Calculated properties

compound  symmetry  system  method  remark  result
Sn2TaTi3  P-3m1  (10-10) slab, d_slab = 12.1 Å  vdW-DF-C09  -  density of electronic states g(E) within roughly 0.2 eV on either side of the Fermi level 0.970 states/eV per atom
PdCoTi4  P4/mmm  -  r2SCAN+rVV10  -  density of electronic states g(E) within roughly 0.2 eV on either side of the Fermi level 0.663 states/eV per atom; spin polarisation of the electronic states near the Fermi level 6.84 %; largest single-site spin moment (m_max) 1.248 Bohr magnetons
La2AgSn2  P4/mbm  (100) surface, 11.4 Å film  rMS-RPBEl  -  density of electronic states g(E) within roughly 0.2 eV on either side of the Fermi level 0.729 states/eV per atom
Ti2N  P-31m  (11-20) slab, d_slab = 10.2 Å  BEEF-vdW  -  density of electronic states g(E) within roughly 0.2 eV on either side of the Fermi level 1.072 states/eV per atom
ZnAgHf  P4/nmm  (100) slab, d_slab = 7.8 Å  MS0  -  density of electronic states g(E) within roughly 0.2 eV on either side of the Fermi level 0.836 states/eV per atom
Au2Tm  I4/mmm  (001) slab, d_slab = 9.0 Å  PBEsol+SOC  -  density of electronic states g(E) within roughly 0.2 eV on either side of the Fermi level 3.157 states/eV per atom; largest single-site spin moment (m_max) 1.170 Bohr magnetons; maximum on-site orbital magnetic moment (absolute value) 2.181 Bohr magnetons
Sr2Pt2Sn  C2/c  (100) surface, 9.8 Å film  mBEEF  doubtful  density of electronic states g(E) within roughly 0.2 eV on either side of the Fermi level 0.352 states/eV per atom
VZrHfS6  R3  2D form, 1L  rMS-RPBEl  -  density of electronic states g(E) within roughly 0.2 eV on either side of the Fermi level 0.342 states/eV per atom; spin polarisation of the electronic states near the Fermi level 98.41 %; largest single-site spin moment (m_max) 1.174 Bohr magnetons